DFT results

Q: What does r2SCAN give for neutral antisite germanium on the silicon sublattice (site 3 of 7) in Si₇C₃Ge₄ [#8] (42 atoms/cell)?
A: The D(E) averaged from about 0.4 eV below to about 0.4 eV above E_F is 0.073 states/eV per atom.

Task: estimate the rSCAN result for ordered Hf₀.₇₅Zr₀.₂₅Si₂ [#8].
Answer: D(E) averaged from about 0.4 eV below to about 0.4 eV above E_F 0.270 states/eV per atom

Task: estimate the r²SCAN+rVV10 result for Fe₆NiGaN₂ [#225].
Answer: D(E) averaged from about 0.4 eV below to about 0.4 eV above E_F 0.774 states/eV per atom, spin polarization P close to the Fermi level -72.77 % and largest on-site spin moment 2.433 μ_B

Task: estimate the HSE06 result for neutral antisite hafnium on the antimony sublattice in HfTiSb [#129] (24 atoms/cell).
Answer: D(E) averaged from about 0.4 eV below to about 0.4 eV above E_F 0.605 states/eV per atom

Task: estimate the PBEsol result for a cadmium atom occupying a silver lattice site in La₃Pt₇Ag₂ [#12] (on 1 of 6 sublattice sites) (remark: doubtful: the average over energy may be far from the value at the Fermi level itself, and can even change the other way).
Answer: D(E) averaged from about 0.4 eV below to about 0.4 eV above E_F 0.551 states/eV per atom

Task: estimate the HSE12s result for a tin atom occupying an antimony lattice site in Ca₂Pd₃Sb [#194] (on 1 of 6 sublattice sites).
Answer: D(E) averaged from about 0.4 eV below to about 0.4 eV above E_F 0.416 states/eV per atom

Task: estimate the SCAN+rVV10 result for Hf₃CuGa₃ [#12].
Answer: D(E) averaged from about 0.4 eV below to about 0.4 eV above E_F 0.548 states/eV per atom

Q: What does HSE06 give for a fluorine atom occupying an oxygen lattice site (next to 1 Ti and 2 V) in TiVO₄ [#109] (on 1 of 24 sublattice sites)?
A: The D(E) averaged from about 0.4 eV below to about 0.4 eV above E_F is 0.033 states/eV per atom, the spin polarization P close to the Fermi level is 99.89 %, the net magnetic moment of the simulation cell (spin only) is 7 μ_B and the largest on-site spin moment is 1.441 μ_B.

Q: What does r²SCAN+rVV10 give for VCo₃ [#166]?
A: The D(E) averaged from about 0.4 eV below to about 0.4 eV above E_F is 0.849 states/eV per atom.

Q: What does SCAN give for a gold atom occupying a platinum lattice site in PtAl₅ [#140] (on 1 of 4 sublattice sites) (remark: doubtful)?
A: The D(E) averaged from about 0.4 eV below to about 0.4 eV above E_F is 0.216 states/eV per atom.

Task: estimate the PBEsol result for V substituting for Ti in Ti2Ru [I4/mmm] (1 in 18).
Answer: D(E) averaged from about 0.4 eV below to about 0.4 eV above E_F 0.930 states/eV per atom

Q: What does r2SCAN give for the neutral calcium vacancy in CaSc₂Pd₂ [#127] (30 atoms/cell)?
A: The D(E) averaged from about 0.4 eV below to about 0.4 eV above E_F is 0.771 states/eV per atom.

Q: What does PBEsol give for Sr₂RhZn [#160]?
A: The D(E) averaged from about 0.4 eV below to about 0.4 eV above E_F is 0.599 states/eV per atom.

Task: estimate the r²SCAN+rVV10 result for a silver atom occupying a platinum lattice site in PtCoO₂ delafossite (on 1 of 7 sublattice sites) (remark: doubtful: the average over energy may be far from the value at the Fermi level itself, and can even change the other way).
Answer: D(E) averaged from about 0.4 eV below to about 0.4 eV above E_F 0.144 states/eV per atom

Q: What does r²SCAN-L give for a neutral P vacancy in Y4AsP2 [P21/m] (28-atom cell)?
A: The D(E) averaged from about 0.4 eV below to about 0.4 eV above E_F is 0.666 states/eV per atom.

Q: What does GFN1-xTB (tight binding) give for 1T-NbSe₂?
A: The D(E) averaged from about 0.4 eV below to about 0.4 eV above E_F is 1.033 states/eV per atom.

Task: estimate the PBEsol result for Ru₂GaB [#15].
Answer: D(E) averaged from about 0.4 eV below to about 0.4 eV above E_F 0.427 states/eV per atom

Task: estimate the PBEsol result for the neutral oxygen vacancy (4-fold site) in SrTa₂Nb₂O₆ [#123] (33 atoms/cell).
Answer: D(E) averaged from about 0.4 eV below to about 0.4 eV above E_F 0.338 states/eV per atom

Q: What does r2SCAN give for the neutral gallium vacancy in Ta₅GaSi₂ [#140] (32 atoms/cell)?
A: The D(E) averaged from about 0.4 eV below to about 0.4 eV above E_F is 0.397 states/eV per atom.

Task: estimate the PBEsol result for a tin atom occupying an indium lattice site (4-fold site) in ScIn₂S₄ [#74] (on 1 of 8 sublattice sites).
Answer: D(E) averaged from about 0.4 eV below to about 0.4 eV above E_F 0.342 states/eV per atom

Task: estimate the PBEsol result for a palladium atom occupying a copper lattice site (site 1 of 2) in tetragonal Cu₃AsS₄ (on 1 of 15 sublattice sites).
Answer: D(E) averaged from about 0.4 eV below to about 0.4 eV above E_F 0.321 states/eV per atom

Task: estimate the HSE06 result for TiRuNiAl [Pmmm].
Answer: D(E) averaged from about 0.4 eV below to about 0.4 eV above E_F 0.505 states/eV per atom

Q: What does N12 give for Co3AsO8 [R-3m]?
A: The D(E) averaged from about 0.4 eV below to about 0.4 eV above E_F is 0.713 states/eV per atom, the spin polarization P close to the Fermi level is -50.56 % and the largest on-site spin moment is 0.449 μ_B.

Q: What does r2SCAN give for a europium atom occupying a strontium lattice site (next to 12 Al, 1 Ca and 3 Sr) in ordered Sr₀.₇₅Ca₀.₂₅Al₂ [#8] (on 1 of 9 sublattice sites)?
A: The D(E) averaged from about 0.4 eV below to about 0.4 eV above E_F is 0.577 states/eV per atom, the spin polarization P close to the Fermi level is 20.84 %, the net magnetic moment of the simulation cell (spin only) is 7.203 μ_B and the largest on-site spin moment is 6.512 μ_B.